DFT results

Rb2TeS2 [C2/c]
functional: DFT-r2SCAN
volume: 33.3 Å³ per atom

MnCs₅S₃I [P1]
functional: DFT-PBE
magnetic moment: 0.00 μB per atom

GeI₃ [R3̄]
functional: DFT-HSE06
calculated least direct gap: 2.57 eV

Mn₃Li₂F₁₂ [R3̄]
functional: r²SCAN+U
remark: the magnetic order is undecided
magnetic moment: 0.65 μB per atom